DFT results

Formula  Symmetry  System  Theory  Atomic volume [Å³/atom]
trigonal InMnVF6  P312  uniaxial strain ε = -3.6% along [11-20]  DFT (r2SCAN)  16.6